DFT results

compound & symmetry & theory & result \\
\hline
Zr2Se2S & C2/m, no. 12 & DFT-r2SCAN & shear modulus 44 GPa; Young's modulus 111 GPa \\
Ca7CdSn16O40 & Fmm2, no. 42 & G0W0 with spin-orbit coupling & theoretical band gap 3.54 eV \\
WC-type HfS & P-6m2, no. 187 & DFT-r2SCAN & elongation of the equilibrium shape 1; flatness of the equilibrium shape 1.068; share of the equilibrium shape on its main form of face 34 %; mean surface energy of the equilibrium shape 1.76 J/m²; formation energy of a 5 nm particle -1.453 eV per atom; sphericity of the equilibrium shape 0.96 \\
Sc6Mg2C & Fm-3m, no. 225 & r2SCAN+rVV10 & density 2.80 g/cm³; energy above competing phases 2 meV/atom; cohesive energy 4.30 eV/atom; states at Fermi level 0.89 per eV per atom \\